We ran RPBE on the (001) surface plane of tetragonal NTa2Zr (P4/nmm, tetragonal) (slab: large) and found that its O adsorption energy (RPBE) is -0.43 eV.